Calculated properties

Formula	Space group	Theory	Direct absorption onset at α = 1 μm⁻¹ [eV]	Computed offset of the absorption onset above the band gap [eV]	Direct absorption onset at α = 10 μm⁻¹ [eV]	589 nm absorption coefficient due to k-conserving transitions [per μm]	Ideal solar cell efficiency for a 0.5 μm thick absorber with direct absorption only [%]
manganous sulfite	R$\bar{3}$	r²SCAN+U shifted to the HSE06 gap	5.61	0.10	5.78	0.00	0.0